Computed values

triclinic RbPoO$_{2}$(OH) in No. 2 | r2SCAN | rubidium 4p occupation number per atom 6.0 | occupied Rb 4p band centre relative to the VBM -9.24 eV | polonium 6p occupation number per atom 1.8 | occupied Po 6p band centre relative to the VBM -3.79 eV | oxygen 2p occupation number per atom 5.0 | occupied O 2p band centre relative to the VBM -2.08 eV